LaPO4 (space group P6_222) was studied in DFT-r2SCAN, where its 5d orbital population per La atom (occupied states) equals 1.0, its centre of gravity of the occupied La 5d states with respect to the top of the valence band equals -2.94 eV, its 4f orbital population per La atom (occupied states) equals 0.2, its centre of gravity of the occupied La 4f states with respect to the top of the valence band equals -1.86 eV, its 3p orbital population per P atom (occupied states) equals 1.0 and its centre of gravity of the occupied P 3p states with respect to the top of the valence band equals -4.61 eV.